r2SCAN with HSE06 band edges run on perovskite CaHfS3, fluorine incorporated on the sulfur sublattice, 4c position, (x, y, z) = (0.47, 0.25, 0.62) finished: (+1/0) defect level above the top of the valence band = 2.33 eV, (+1/0) defect level below the bottom of the conduction band = 0.01 eV